Computed values

A15 Nb3Si (space group Pm-3n), -2.25% biaxial strain in the (001) plane
functional: OFR2
electronic density of states near the Fermi level (within about 0.2 eV): 1.116 states/eV per atom
mean biaxial stress (tension positive): -8.665 GPa

CuAg₂RuO₄ (space group P2/m)
functional: DFT (r2SCAN)
electronic density of states near the Fermi level (within about 0.2 eV): 0.355 states/eV per atom
spin polarization near the Fermi level: -5.80 %
maximum site-projected spin moment: 1.380 μ_B

Sc2CoAlGe (space group C2/m)
functional: SG4
electronic density of states near the Fermi level (within about 0.2 eV): 0.709 states/eV per atom

Ni₂PtCo₂Mn₃ (space group Fmmm)
functional: DFT (LDA)
remark: doubtful: the run may have ended in a false, metastable or unconverged electronic or spin state
electronic density of states near the Fermi level (within about 0.2 eV): 1.453 states/eV per atom
spin polarization near the Fermi level: 42.02 %
maximum site-projected spin moment: 2.249 μ_B

GaZnNiRh (space group F4̄3m)
functional: OFR2
electronic density of states near the Fermi level (within about 0.2 eV): 0.508 states/eV per atom
average Fermi velocity: 4.515 10⁵ m/s

ordered Si₂.₅Ge₁.₅C (space group Cm)
functional: AM05
electronic density of states near the Fermi level (within about 0.2 eV): 0.069 states/eV per atom

GaPd₆Ca₂ (space group C2/m), +1% uniaxial strain along [100]
functional: hybrid DFT (HSE06)
electronic density of states near the Fermi level (within about 0.2 eV): 0.243 states/eV per atom
ΔE vs. the undeformed cell: 0.468 meV per atom
uniaxial stress (tension positive): 0.838 GPa

CoZrHf₂ (space group Cmc2₁), -2.4% uniaxial strain along [100], other dimensions held
functional: HISS
electronic density of states near the Fermi level (within about 0.2 eV): 0.709 states/eV per atom
ΔE vs. the undeformed cell: 9.372 meV per atom
uniaxial stress (tension positive): -6.507 GPa

GaRuV (space group P6₃/mmc)
functional: DFT (r2SCAN)
electronic density of states near the Fermi level (within about 0.2 eV): 0.660 states/eV per atom
modulus of rigidity (Hill average): 52.86 GPa
VRH-averaged elastic modulus E: 146.7 GPa
stiffness matrix element C11: 356.3 GPa
stiffness matrix element C12: 202.5 GPa
stiffness matrix element C13: 99.76 GPa

CuIr₆Fe (space group P4/mmm), on the lattice of FePt6Cu
functional: DFT (r2SCAN)
electronic density of states near the Fermi level (within about 0.2 eV): 1.042 states/eV per atom
spin polarization near the Fermi level: -1.71 %
maximum site-projected spin moment: 3.344 μ_B

CoRuNiSi6 (space group P3m1)
functional: vdW-DF-cx
electronic density of states near the Fermi level (within about 0.2 eV): 0.354 states/eV per atom

ordered In₀.₅Ga₀.₅Sb (space group P4/mmm), +3% uniaxial strain along [110], other dimensions held
functional: LDA (VWN)
electronic density of states near the Fermi level (within about 0.2 eV): 0.620 states/eV per atom
average Fermi velocity: 8.335 10⁵ m/s

In₃VTi₄ (space group I4/mmm), +2% uniaxial strain along [100]
functional: r2SCAN+SOC
electronic density of states near the Fermi level (within about 0.2 eV): 0.566 states/eV per atom
ΔE vs. the undeformed cell: 2.505 meV per atom
uniaxial stress (tension positive): 2.007 GPa

Ti3Co2Cu (space group P-3m1)
functional: SCAN+rVV10
electronic density of states near the Fermi level (within about 0.2 eV): 0.565 states/eV per atom
spin polarization near the Fermi level: 22.72 %
maximum site-projected spin moment: 1.522 μ_B

YGe₂ (space group P6/mmm)
functional: hybrid DFT (HSE06)
electronic density of states near the Fermi level (within about 0.2 eV): 0.382 states/eV per atom
average Fermi velocity: 8.659 10⁵ m/s

Cu2Ag7 (space group P-31m), at 12 GPa
functional: r2SCAN+D4
electronic density of states near the Fermi level (within about 0.2 eV): 0.216 states/eV per atom

BiNiPbF (space group P4/nmm)
functional: WC
electronic density of states near the Fermi level (within about 0.2 eV): 0.630 states/eV per atom

AgCuLi₆Fe₂ (space group Cm), on the lattice of Fe2Pd6CuAg
functional: DFT (r2SCAN)
electronic density of states near the Fermi level (within about 0.2 eV): 0.458 states/eV per atom
spin polarization near the Fermi level: -39.81 %
maximum site-projected spin moment: 2.856 μ_B

Ta2Nb2VC5 (space group R3m), +0.75% biaxial strain in the (0001) plane
functional: LAK
electronic density of states near the Fermi level (within about 0.2 eV): 0.364 states/eV per atom

Ni₃Pt₃Hf₂ (space group Pmmm)
functional: rev-vdW-DF2
electronic density of states near the Fermi level (within about 0.2 eV): 0.242 states/eV per atom

Cu₇Rh (space group Fm3̄m), +2% biaxial strain in the (001) plane, other dimensions held
functional: DFT (r2SCAN)
electronic density of states near the Fermi level (within about 0.2 eV): 0.445 states/eV per atom
ΔE vs. the undeformed cell: 10.18 meV per atom
mean biaxial stress (tension positive): 6.557 GPa

Fe2Te (space group Cmcm), on the lattice of Ni2Te
functional: rVV10
remark: doubtful
electronic density of states near the Fermi level (within about 0.2 eV): 0.682 states/eV per atom
spin polarization near the Fermi level: 0.18 %
maximum site-projected spin moment: 0.951 μ_B

Ag₂S₃ (space group R3̄m), at 2.5 GPa
functional: r2SCAN+D3(BJ)
electronic density of states near the Fermi level (within about 0.2 eV): 0.419 states/eV per atom

ZrTiSe2Te2 (space group P-3m1)
functional: DFT (r2SCAN)
electronic density of states near the Fermi level (within about 0.2 eV): 0.261 states/eV per atom

Pt₂Pu (space group Fd3̄m)
functional: v2-sregTM
electronic density of states near the Fermi level (within about 0.2 eV): 1.649 states/eV per atom
spin polarization near the Fermi level: 74.25 %
maximum site-projected spin moment: 5.169 μ_B

CuNiPdSb (space group Pmmm)
functional: DFT (LDA)
electronic density of states near the Fermi level (within about 0.2 eV): 0.664 states/eV per atom
average Fermi velocity: 4.579 10⁵ m/s
modulus of rigidity (Hill average): 47.94 GPa
VRH-averaged elastic modulus E: 132.0 GPa
Poisson's ratio (Voigt–Reuss–Hill average): 0.377
polycrystalline longitudinal sound velocity: 4.786 km/s

WSiSe (space group P4/nmm)
functional: DFT (LDA)
electronic density of states near the Fermi level (within about 0.2 eV): 0.389 states/eV per atom

Zr2PdNi3In2 (space group P-4m2)
functional: DFT (LDA)
electronic density of states near the Fermi level (within about 0.2 eV): 0.755 states/eV per atom

Al₂CoFe (space group P4/mmm)
functional: DFT (PBEsol)
electronic density of states near the Fermi level (within about 0.2 eV): 0.736 states/eV per atom
average Fermi velocity: 2.829 10⁵ m/s
spin polarization near the Fermi level: -56.66 %
maximum site-projected spin moment: 0.557 μ_B

SnAlCo₄Zr₄ (space group C2/m)
functional: DFT (r2SCAN)
electronic density of states near the Fermi level (within about 0.2 eV): 0.950 states/eV per atom

NiAs-type ScTe
functional: DFT (LDA)
electronic density of states near the Fermi level (within about 0.2 eV): 0.883 states/eV per atom

Nb4RhCu (space group Cmmm)
functional: DFT (r2SCAN)
electronic density of states near the Fermi level (within about 0.2 eV): 0.969 states/eV per atom